* zinc-blende HgSe [F-43m], (110) facet, 11.1 Å film: GGA-PBE surface energy per unit area 0.1 J m⁻²